Simulation summary

According to DD-RSH-CAM, ZnTe in P6422 (+1.5% uniaxial strain along [0001]) has a calculated min. direct gap of 1.437 eV. In the lab, unstrained ZnTe (sphalerite, F-43m) shows a band gap of 2.25 eV (at Γ).

At the PET-MAD-S 1.6 (machine-learned potential) level, potassium lithium fluoride (KLi5F6) in C2/m shows a highest Γ-point phonon frequency of the simulation cell of 594.3 1/cm.

According to PET-OMat-S (machine-learned potential), indium gallium aluminum antimonide (InGaAlSb3) in P3m1 has a formation enthalpy of -0.1 eV per atom.

At the r²SCAN+rVV10 level, CdGeBr6 in R-3 (same cell size and shape as CdSiBr6) shows a calculated electronic band gap of 0.9 eV.

At the optB88-vdW level, TlIrTe2 in P-3m1 (remark: without LO-TO splitting) shows a top zone-centre optical mode of 170 1/cm.

According to PET-MAD-S 1.6 (machine-learned potential), indium aluminum phosphide (In4AlP5) in Imm2 has a bulk elastic modulus of 67 GPa.

At the r²SCAN level, calcium telluride (CaTe) in P63/mmc (ε_[1-100] = +1.5%, uniaxial) (remark: without LO-TO splitting) shows a top zone-centre optical mode of 250 1/cm.

According to DD-RSH-CAM, Sc2SbAsSe6 in Pm has a calculated electronic band gap of 1.2 eV.

At the PBEsol+D3 level, CaAsH in P21/m shows a lowest zone-center optical phonon frequency (negative if imaginary) of 74.14 1/cm.

At the r²SCAN+D3(BJ) level, strontium palladium fluoride (SrPdF6) in Fm-3m shows a static ε_r of 4.

According to WC, B1 SrO (ε_biax = +1.2% in the (110) plane) has an E_strain of 2.652 meV/atom and a mean in-plane stress (negative in compression) of 2.221 GPa.

At the optB86b-vdW level, magnesium lead tin telluride (MgPb3Sn2Te6) in C2/m (remark: doubtful: it includes the strain energy of another functional's geometry) shows a formation enthalpy of -0.4 eV per atom.

According to rVV10, HfZrTiS6 in P3m1 (+1.5% uniaxial strain along [11-20]) has a volume of 22 Å3/atom.

At the vdW-DF3-opt2 level, barium sodium oxide (Ba2NaO3) in Immm shows a density of states N(E) averaged over approximately E_F ± 0.4 eV of 1.395 states/eV per atom.

According to HSE06, cesium potassium lithium chloride (CsKLi2Cl4) in Cmmm has a calculated electronic band gap of 5.5 eV.

At the r²SCAN+D3(BJ) level, CdSiP2 in I-42d (+1.5% uniaxial strain along [100], other dimensions held) shows a calculated electronic band gap of 1.6 eV. Measurements on unstrained CdSiP2 (chalcopyrite, I-42d) find a band gap of 2.2 eV (298 K).

According to r²SCAN, Mg3La3AlGa2Si3 in C2 has a calculated electronic band gap of 0.0 eV.

At the PBEsol level, the V-Pd compound V3Pd2 in I4/mmm shows a formation enthalpy of -0.2 eV per atom.

According to HSE06+BSE, YLuPSbO8 in I-4m2 (remark: doubtful) has an E_b^exc of the direct-exciton ground state of 0.896 eV, an E_opt (first bright exciton) of 4.091 eV and a n at 589 nm including e–h interaction of 1.877.

At the PBEsol level, the Hf-Au-Mg compound HfAuMg2 in F-43m shows a calculated electronic band gap of 0.0 eV.

At the PBEsol level, K3NaCl4 in Cmmm shows a static ε_r of 6.

At the PBEsol level, ScAsSSe3 in P1 shows a bulk elastic modulus of 24 GPa.

According to r²SCAN, LiAlI4 in I-4 has a volume of 41 Å3/atom.

At the MACE-MPA-0 (machine-learned potential) level, barium magnesium selenide (BaMg3Se4) in P63/mmc shows an elastic constant C44 of 32.55 GPa, a Poisson's ratio ν_H in the Hill approximation of 0.264, a polycrystalline longitudinal sound velocity of 4.556 km s⁻¹, a speed of sound (shear waves, polycrystal) of 2.582 km s⁻¹ and an elastic Debye temperature θ_D of 294.7 K.

According to PET-OMAD-S (machine-learned potential), strontium indium phosphide (SrIn2P2) in R-3m has an elastic constant C44 of 37.67 GPa, a Poisson's ratio ν_H in the Hill approximation of 0.225, a polycrystalline longitudinal sound velocity of 4.565 km s⁻¹, a speed of sound (shear waves, polycrystal) of 2.719 km s⁻¹ and an elastic Debye temperature θ_D of 303.6 K.

According to PET-OMat-S (machine-learned potential), Lu2TeSeH2 in P-6m2 (periodic 1/1 multilayer) has an elastic constant C44 of 61.75 GPa, a Poisson's ratio ν_H in the Hill approximation of 0.195, a polycrystalline longitudinal sound velocity of 3.966 km s⁻¹, a speed of sound (shear waves, polycrystal) of 2.440 km s⁻¹ and an elastic Debye temperature θ_D of 311.8 K.

According to PET-MAD-S 1.6 (machine-learned potential), Hf4Si3Ge in Pm has an isotropic shear modulus μ (Hill approximation) of 81.35 GPa, a VRH Young's modulus of 203.9 GPa, a highest Γ-point phonon frequency of the simulation cell of 407.2 1/cm, a mixing enthalpy with respect to Pnma HfGe and Pnma HfSi of 6.343 meV/atom, a Poisson's ratio ν_H in the Hill approximation of 0.253 and a polycrystalline longitudinal sound velocity of 4.840 km s⁻¹.

According to r²SCAN, Au3TaSeTe3 in R3m has a ρ of 8.457 g/cc, a mean distance to the closest neighbouring atom of 2.616 Å, a lattice parameter a of 8.716 Å, a lattice constant c of 11.04 Å and an average nearest-neighbor distance at the 10-coordinate Ta site of 2.935 Å.

According to SCAN0, calcium phosphide (CaP4) in P21/c has a calculated min. direct gap of 2.576 eV.

At the SevenNet-l3i5 (machine-learned potential) level, lanthanum copper zinc germanide (LaCuZnGe2) in I-4m2 (remark: without LO-TO splitting) shows a top zone-centre optical mode of 200 1/cm.

According to PET-OMAD-S (machine-learned potential), CsNaS in R-3m has an isotropic shear modulus μ (Hill approximation) of 6.80 GPa, a VRH Young's modulus of 17.31 GPa, an elastic constant C11 of 26.24 GPa, an elastic constant C12 of 9.47 GPa, an elastic constant C13 of 11.03 GPa and an elastic constant C33 of 11.40 GPa.

According to PET-OMat-S (machine-learned potential), hafnium palladium copper germanide (HfPdCuGe2) in I-4m2 has a lowest zone-center optical phonon frequency (negative if imaginary) of 78.46 1/cm.